DFT results

[EAM (force field)] monoclinic Co2PtNi8 [#12] (remark: without LO-TO splitting): highest phonon wavenumber at q = 0 (without LO–TO splitting) = 302 cm^-1